Computed values

compound; system; theory; remark; result
amorphous-phase GeSe2; reaction Ge-Se + HBr → Ge-Br + H-Se of one molecule with one Ge-Se bond, at one 2.51 Å bond picked as typical, with the attacked Ge bonded to 3 Se and 1 Ge, and the leaving Se to 3 Ge at angles of 105° and 111° to the bond; r2SCAN on r2SCAN+rVV10 geometries; "the same calculation in r2SCAN+rVV10 missed its lab check on reaction energies; a learned potential made the glass"; ΔEr with respect to the isolated gas molecule and the empty glass host (exothermic if < 0) 0.38 eV
CH3NH2* → CH2NH2* + H* on Al/Ru-terminated RuAl(110); -; rev-vdW-DF2; not checked against measurements; reaction energy at infinite separation of the adsorbed species -0.17 eV
(-111) surface of monoclinic HfO2, hydroxylated with 2.3 terminal and 2.3 bridging OH per nm²; "reaction O-H* + O-InMe2* → (O)2InMe* + CH4 (later ligand exchange; following O-H* + InMe3 → O-InMe2* + CH4; the grafted In is bonded to one O and one OH of the surface), simulation box cross-sectional area: 1.31 nm2"; RPBE//r2SCAN+rVV10; not checked against measurements; "energy of reaction including desorption of the gaseous product 0.09 eV; reaction energy to the adsorbed products, before desorption 0.25 eV; energy cost of releasing the product molecule from the surface into the gas phase -0.15 eV"
the reaction hfac* + HCOOH* → Hhfac* + HCOO* on Rh(100); Hhfac: hexafluoroacetylacetone (enol), hfac: hexafluoroacetylacetonate; rev-vdW-DF2; not checked against measurements; reaction energy at infinite separation of the adsorbed species -0.69 eV
reaction Hacac* → acac* + H* on Ni/Si-terminated NiSi(010) (axes b < a < c); Hacac: acetylacetone (enol), acac: acetylacetonate; optB88-vdW//rev-vdW-DF2; not checked against measurements; reaction energy at infinite separation of the adsorbed species -1.02 eV
elementary step NH* + O* → OH* + N* on CoSi2(110) with mixed Co/Si termination; -; optB88-vdW//rev-vdW-DF2; not checked against measurements; reaction energy at infinite separation of the adsorbed species 1.48 eV
surface reaction BH(ads) → B(ads) + H(ads) on Ir(100); -; r2SCAN+rVV10//rev-vdW-DF2; not checked against measurements; reaction energy at infinite separation of the adsorbed species -0.60 eV
surface reaction MoBr(a) → Mo(a) + Br(a) over Si-terminated Mo3Si(110) precovered by Si at 14.8 per nm²; slab area 1.35 × 10⁻¹⁴ cm² per cell; optB88-vdW//rev-vdW-DF2; "this method puts whole depositions too far uphill; the surface itself rearranges; the layer has a lower arrangement that the search missed"; reaction energy at infinite separation of the adsorbed species 0.65 eV
4H-polytype SiC(11-20) otherwise covered by H; "reaction C2H4(g) → C2H4* (addition to dangling bonds; one C atom bonds to each site) at two top atoms that face each other across a trough (bare Si and bare C), slab model with a 1.07 nm² lateral cell"; r2SCAN+rVV10; not checked against measurements; reaction energy with the separated reactants as the zero of energy, to the product -3.69 eV
Si3H8* → SiH3SiH2* + SiH3* on CH2CHCH2-precovered (3.4 nm⁻²) Co/Si-terminated CoSi(100); slab area 1.17 × 10⁻¹⁴ cm² per cell; rev-vdW-DF2; "not checked against measurements; the layer rearranges into a higher form than its reference, and a lower one may exist; it may split as it lands"; reaction energy at infinite separation of the adsorbed species -0.67 eV
amorphous-phase SnO2; reaction Sn-O + HBr → Sn-Br + H-O of one molecule with one Sn-O bond, one typical bond, r = 2.05 Å, θ(Sn–O–Sn) = 102°/130° to it, nearest neighbors of attacked Sn: 6 O, of leaving O: 3 Sn; PBE0-D3(BJ) on r2SCAN+rVV10 geometries; "the same calculation in r2SCAN+rVV10 missed its lab check on reaction energies; a learned potential made the glass; other bonds change too; the search is unsure in glasses with a metal; includes a lasting rearrangement of the glass"; ΔEr with respect to the isolated gas molecule and the empty glass host (exothermic if < 0) 2.10 eV
reaction Al(dmap)Cl* → AlCl* + dmap* on Al/Cu-terminated θ-CuAl2(101); dmap: 1-dimethylamino-2-propoxide; optB88-vdW//rev-vdW-DF2; this method puts whole depositions too far uphill; reaction energy at infinite separation of the adsorbed species 0.66 eV
N2H4* + CH3O* → CH3OH* + NH2NH* on HfN(100) (Hf/N termination); -; RPBE//rev-vdW-DF2; not checked against measurements; reaction energy at infinite separation of the adsorbed species 0.69 eV
SiHC(CH3)(NCH3)2(ads) → SiC(CH3)(NCH3)2(ads) + H(ads) on the Co(0001) surface; -; rev-vdW-DF2; not checked against measurements; reaction energy at infinite separation of the adsorbed species -0.87 eV
dissociation of adsorbed cyclo[C(O)CH2CH2CCHCH2CH2CH] into cyclo[C(O)CCH2CH2CHCCH2CH2]* and H* on Pt(111); -; optB88-vdW//rev-vdW-DF2; not checked against measurements; reaction energy at infinite separation of the adsorbed species 0.04 eV
AlN(10-10) (clean surface); "etch step (*F)(*NH)AlF2 → the surface without it + AlF3(g) (AlF3 leaving; once the site has reacted with 3 HF), simulation box with 0.93 nm² in-plane area"; HSE06-D3(BJ)//r2SCAN+rVV10; "not checked against measurements; it's only for a move to another site; the initial surface has a lower form"; reaction energy to the adsorbed products, before desorption -1.21 eV
a-SiO2 surface, OH coverage 4.1 nm⁻²; "reaction O-H* + O-AlBr2* → (O)2AlBr* + HBr (later ligand exchange; following O-H* + AlBr3 → O-AlBr2* + HBr; the grafted Al is bonded to one O and one OH of the surface), slab model with a 1.45 nm² lateral cell"; ωB97M-V//r2SCAN+rVV10; "not checked against measurements; one patch of a glass that a learned potential made"; reaction energy including product desorption, at the best site found 1.32 eV
amorphous ZrSiO4; reaction Si-O + NH3 → Si-NH2 + H-O of one molecule with one Si-O bond, at one 1.67 Å bond picked for a low transition state, with the attacked Si bonded to 4 O, and the leaving O to 1 Si and 2 Zr at angles of 98° and 105° to the bond; r2SCAN+rVV10; "this method missed its lab check on reaction energies; a learned potential made the glass; other bonds change too; the search is unsure in glasses with a metal"; ΔEr with respect to the isolated gas molecule and the empty glass host (exothermic if < 0) -0.85 eV
Al(CH2CHCH2)* → Al* + CH2CHCH2* (Ni2Al3(10-11), Al-terminated); -; r2SCAN+rVV10//rev-vdW-DF2; this method puts whole depositions too far uphill; reaction energy at infinite separation of the adsorbed species -0.66 eV
amorphous hydrogenated silicon-rich nitride (SiN:H) with 13 atomic percent hydrogen (simulation cell Si52N56H16); reaction Si-H + NH3 → Si-NH2 + H2 of one molecule with one Si-H bond, lowest identified by screening such bonds; r2SCAN on r2SCAN+rVV10 geometries; "the same calculation in r2SCAN+rVV10 missed its lab check on reaction energies; the glass is a bond-switching model"; reaction energy E_rxn (w.r.t. the isolated molecule and bare glass, by-product outgassed, negative if downhill) -0.69 eV
Si(111), with one H on each top Si atom; etch step (*Si)3Si(OH) + OH(g) → Si-O-Si, with the radical bridging the two atoms whose bond has parted (OH• breaking the Si-Si back bond), 1.15 nm² cell; HSE06-D3(BJ)//r2SCAN+rVV10; "not checked against measurements; its electronic state is in doubt"; reaction energy with the separated reactants as the zero of energy -1.84 eV
step SiI* → I* + Si* on HfSi(210) (Si termination, axes b < c < a); -; RPBE//rev-vdW-DF2; not checked against measurements; reaction energy at infinite separation of the adsorbed species -0.41 eV
amorphous-phase HfAl2O5; reaction Hf-O + HCl → Hf-Cl + H-O of one molecule with one Hf-O bond, at one typical 2.27 Å bond of the attacked HfO7 unit, leaving-group O attached to 3 Al and 1 Hf, its other bonds at 79°, 100° and 125° to this one; rev-vdW-DF2 on r2SCAN+rVV10 geometries; "the same calculation in r2SCAN+rVV10 missed its lab check on reaction energies; a learned potential made the glass; other bonds change too; the search is unsure in glasses with a metal; the molecule falls apart with no barrier"; ΔEr with respect to the isolated gas molecule and the empty glass host (exothermic if < 0) 1.46 eV
elementary step SiH3Cl(ads) → SiH2Cl(ads) + H(ads) on PF3-precovered (2.9 nm⁻²) δ-Ni2Si(100) with Ni termination, indexed in the b < a < c setting; slab area 1.05 × 10⁻¹⁴ cm² per cell; optB88-vdW//rev-vdW-DF2; "not checked against measurements; an adsorbed state may be short-lived; it may split as it lands; the layer rearranges into a higher form than its reference, and a lower one may exist"; reaction energy at infinite separation of the adsorbed species -0.24 eV
reaction TiI* → Ti* + I* on Al-terminated γ-TiAl(110) precovered with 17.5 Al per nm²; slab area 1.37 × 10⁻¹⁴ cm² per cell; optB88-vdW//rev-vdW-DF2; this method puts whole depositions too far uphill; reaction energy at infinite separation of the adsorbed species 0.67 eV
loss of N(CH3)2 from adsorbed Al(N(CH3)2)(C2H5), giving Al(C2H5)* + N(CH3)2* on Al-terminated D023-ZrAl3(110); -; optB88-vdW//rev-vdW-DF2; this method puts whole depositions too far uphill; reaction energy at infinite separation of the adsorbed species -0.03 eV
reaction Ru(cyclo[C(CHCH3)CHCHCHCH])* → Ru* + cyclo[C(CHCH3)CHCHCHCH]* on Ru/Si-terminated CsCl-type RuSi(110) precovered with 12.3 Si per nm²; slab area 0.97 × 10⁻¹⁴ cm² per cell; r2SCAN+rVV10//rev-vdW-DF2; "this method puts whole depositions too far uphill; the surface itself rearranges"; reaction energy at infinite separation of the adsorbed species -0.18 eV
GaAs(110) surface without adsorbates; "reaction Ga(CH3)3(g) → Ga(CH3)2* + CH3* (dissociative adsorption; Ga(CH3)2 goes to the As atom and CH3 to the Al atom) at two bonded surface atoms (bare Al and bare As), slab model with a 1.35 nm² lateral cell"; rev-vdW-DF2//r2SCAN+rVV10; not checked against measurements; reaction energy with the separated reactants as the zero of energy, to the product -1.45 eV
elementary step *SiBr2Cl2 → *SiBrCl2 + *Br on tetragonal-phase MoSi2(110) with mixed Mo/Si termination; -; RPBE//rev-vdW-DF2; not checked against measurements; reaction energy at infinite separation of the adsorbed species -0.54 eV
CH3CHC* → CH2CHC* + H* on the Si-terminated Mo5Si3(110) surface; -; rev-vdW-DF2; not checked against measurements; reaction energy at infinite separation of the adsorbed species -0.04 eV
InN(000-1) with co-adsorbed H on surrounding sites; reaction CH3* + H* → CH4(g) (recombinative desorption) at two neighbouring top atoms (N-CH3 and N-H), H adatoms at 0.75 per surface atom, 1.30 nm² cell; rev-vdW-DF2//r2SCAN+rVV10; "not checked against measurements; its electronic state is in doubt"; "reaction energy to the adsorbed products, before desorption 3.53 eV; E_des (product) 0.12 eV"
CH3CH2I* → C2H5* + I* on Ru(0001) at an hfac precoverage of 1.3 nm⁻²; 1.59 nm² cell, hfac: hexafluoroacetylacetonate; optB88-vdW//rev-vdW-DF2; not checked against measurements; reaction energy at infinite separation of the adsorbed species -1.38 eV